First-principles data

Compound; Symmetry; Method; Remark; GaGeSe–AlGeSe mixing energy (R-3m endmembers as reference) [meV per atom]
Al1 Ga3 Ge4 Se4; Pm; PBEsol+D3(BJ); doubtful: it includes the strain energy of another functional's geometry; -1.589